Calculated properties

* indium aluminum oxide (InAlO3) (space group R3c): DFT-PBEsol hole effective mass mh* harmonically averaged over directions 2.730 m0
* Hf3N2O3 (space group Cmcm), pressurized to 2 GPa: DFT-PBE hole effective mass mh* harmonically averaged over directions 0.959 m0
* indium yttrium aluminum nitride (In2YAlN4) (space group Cm): DFT-PBE hole effective mass mh* harmonically averaged over directions 1.929 m0, Voigt–Reuss–Hill shear modulus 49.19 GPa, isotropic Young's modulus in the Voigt–Reuss–Hill (VRH) scheme 130.8 GPa, νH 0.330, longitudinal sound velocity vl (polycrystalline) 5.923 km/s
* ordered Ge0.1Si0.9 (space group I-4m2): DFT-PBE hole effective mass mh* harmonically averaged over directions 0.210 m0
* HfZrGe2O8 (space group P2): DFT-r2SCAN (remark: doubtful) hole effective mass mh* harmonically averaged over directions 2.529 m0
* K4Cl3Br (space group R-3m): WC hole effective mass mh* harmonically averaged over directions 2.127 m0
* PbSrTi2O6 (space group Fm-3m): DFT-PBE (remark: doubtful) hole effective mass mh* harmonically averaged over directions 1.581 m0
* Sc2SeTe2, isolated sheet, uniaxial strain εyy = -1.2%, y in-plane and ⊥ shortest lattice vector: DFT-PBEsol hole effective mass mh* harmonically averaged over directions 0.164 m0, strain energy 0.952 meV per atom, σ2D (uniaxial, tensile positive) -0.870 N/m